Q: What does r2SCAN meta-GGA give for triclinic CaMg<sub>3</sub>P<sub>2</sub>N<sub>6</sub> (P1) (remark: without LO-TO splitting)?
A: The ω<sub>max</sub>(Γ) is 1020 1/cm.

Q: What does DFT (PBEsol) give for hexagonal Li<sub>6</sub>AsBi (P-6m2) (remark: without LO-TO splitting)?
A: The ω<sub>max</sub>(Γ) is 458 1/cm.

Q: What does MACE-MPA-0 (machine-learned potential) give for trigonal ordered Cd<sub>0.5</sub>Hg<sub>0.5</sub>S<sub>0.25</sub>Se<sub>0.75</sub> (P3m1) (remark: without LO-TO splitting)?
A: The ω<sub>max</sub>(Γ) is 235 1/cm.

Q: What does PET-OMAD-S (machine-learned potential) give for hexagonal strontium palladium phosphide SrPdP (P6<sub>3</sub>/mmc) (remark: without LO-TO splitting)?
A: The ω<sub>max</sub>(Γ) is 319 1/cm.